Within r2SCAN+rVV10, the (100) surface of MoP2 (space group Cmc21) (4.7 Å film) is found to have a surface energy per unit area of 2.62 J/m2. The (1 0 0) face of WPt₅ (space group Cmmm) (5.8 Å thick) was studied in HSE (remark: doubtful: it includes the strain energy of another functional's geometry), where its surface energy per unit area equals 2.40 J/m2.